DFT results

rhombohedral LuCoH6 [R-3m, rhombohedral]; DFT (r2SCAN); ρ: 7.145 g/cm^3; mean nearest-neighbour distance: 1.600 Å; cell parameter a: 4.200 Å; lattice constant c: 10.95 Å; average Lu-site bond length (12 nearest neighbors): 2.322 Å
zircon LuVO4, at 6 GPa; HSEsol; calculated minimum direct band gap: 4.469 eV [lab value: LuVO4 (I41/amd) at ambient pressure: band gap 3.8 eV (single crystal)]
monoclinic CdCN2 [P2_1/c, monoclinic], on the lattice of HgCN2; DFT (LDA); calculated electronic band gap: 1.54 eV
tetragonal Mg6CdZn [I4/mmm, tetragonal]; BLYP; density of states N(E) averaged over approximately E_F ± 0.2 eV: 0.404 states/eV per atom